Calculated properties

formula & space group & case & theory & remark & result \\
\hline
In2Al3N5 & I-4m2, #119 & N-site C (site 3 of 3), 1/25 substitution & AM05 & - & cell spin magnetic moment 1.002 μ_B; maximum local spin moment 0.250 μ_B \\
RaMg2S3 & Immm, #71 & S-site As (6-fold site), 1/27 substitution & GGA-PBEsol & - & cell spin magnetic moment 1 μ_B; maximum local spin moment 0.399 μ_B \\
MnRh2S4 & I41/amd, #141 & Mn-site Ni, 1/4 substitution & GGA-PBEsol & - & cell spin magnetic moment 3 μ_B; maximum local spin moment 3.476 μ_B \\
LaBiO2Te & I4mm, #107 & Bi-site Pb, 1/5 substitution & HSE & doubtful & cell spin magnetic moment 0.000 μ_B; maximum local spin moment 0.000 μ_B \\
Mg3Cd5Se8 & Pm & As substituting for Se (site 6 of 6), 1 in 16 & GGA-PBEsol & - & cell spin magnetic moment 0.999 μ_B; maximum local spin moment 0.255 μ_B \\
Lu2SiO5 (lutetium orthosilicate) & P21/c, #14 & Lu-site Na (site 2 of 2), 1/8 substitution & r²SCAN & - & cell spin magnetic moment 2 μ_B; maximum local spin moment 0.466 μ_B \\
Li2O & Fm-3m & Mn substituting for Li, 1 in 32 & GGA-PBEsol & doubtful & cell spin magnetic moment 4 μ_B \\
Mg2C3 & Pnnm & Au substituting for Mg, 1 in 12 & r²SCAN & doubtful: the moment doesn't fit the electron count, so bands are partly filled on this k-mesh & cell spin magnetic moment 0.861 μ_B; maximum local spin moment 0.104 μ_B \\
LiBeN & P21/c, #14 & N-site Ge, 1/16 substitution & r²SCAN & - & cell spin magnetic moment 1 μ_B; maximum local spin moment 0.178 μ_B \\
CoNi7 & P-6m2, #187 & neutral interstitial C, supercell of 24 atoms & r²SCAN & doubtful & cell spin magnetic moment 17.92 μ_B \\
Ga5AlN5As & P3, #143 & neutral Ga-site vacancy (site 3 of 3), supercell of 36 atoms & PBEsol+SOC & - & cell spin magnetic moment 2.925 μ_B; maximum local spin moment 0.361 μ_B; highest atom-resolved orbital moment mL in absolute value 0.005 μ_B \\
Na2PbMnCl6 & R3, #146 & Mn-site Au, 1/4 substitution & HSE & - & cell spin magnetic moment 16 μ_B; maximum local spin moment 4.630 μ_B \\
Mg2OS & Pmmn, #59 & S-site As, 1/8 substitution & PBEsol+SOC & - & cell spin magnetic moment 0.988 μ_B; maximum local spin moment 0.267 μ_B; highest atom-resolved orbital moment mL in absolute value 0.028 μ_B \\
Ba4Ta2O9 & P63/m & Br substituting for O (4-fold site), 1 in 18 & DFT-LDA & - & cell spin magnetic moment 1 μ_B \\
Sb2Se2Te & R-3m, #166 & Sb-site Fe, 1/14 substitution & rVV10 & - & cell spin magnetic moment 5 μ_B; maximum local spin moment 3.380 μ_B \\
Gd2Ge2O7 & C2/m & N substituting for O (site 3 of 3), 1 in 21 & GGA-PBEsol & - & cell spin magnetic moment 43 μ_B; maximum local spin moment 6.862 μ_B \\